First-principles data

When the etch step (*O)3SiF + PF3(g) → (*O)2SiF2 + *OPF2 (PF3 breaking the Si-O back bond) on (101) surface of α-cristobalite SiO$_2$ with a single-silanol density of 4.9 nm⁻² (in-plane cell area of 1.63 nm²) is calculated with r²SCAN+rVV10, the d(Si–F) of the new bond in the product is 1.57 Å and the d(O–P) of the new bond in the product is 1.62 Å.

We ran r²SCAN+rVV10 on the etch step (*Ge)2(*GeF)SiF + F2(g) → (*Ge)2SiF2 + *GeF2 (F2 breaking the Si-Ge dimer bond; Ge in place of three of the site's Si neighbours) on Si(100)-(2×1):F with one F on each dimer atom (cell area 1.18 nm²) and found that its bond length of the newly formed Si–F bond in the product state is 1.58 Å and its bond length of the newly formed Ge–F bond in the product state is 1.72 Å.